Computed values

Calculations on the reaction SiHN(CH3)2* → N(CH3)2* + SiH* on Mo(110) with RPBE//rev-vdW-DF2 (remark: not checked against measurements) yield a reaction energy for separately adsorbed reactants and products of 0.10 eV.
With r2SCAN+rVV10//rev-vdW-DF2, we obtain for the decomposition of surface-bound Ru(OH) to surface-bound RuO and hydrogen adatom on Ru(10-15) (remark: this method puts whole depositions too far uphill) a reaction energy for separately adsorbed reactants and products of -0.46 eV.